Calculated properties

compound, system, method, remark, CTL (+2/+1) relative to the m-HfO₂ VBM [eV]
V_O–H complex near the m-HfO₂(001)/a-SiO₂ interface, 2.0 angstroms inside the SiO₂ (amorphous) from interface 1, TASK, one site in one model; one charge is only metastable; the passivant doesn't stay bonded at the defect; includes a wider rearrangement of the stack; the same calculation in HSE06 missed its lab check, -0.19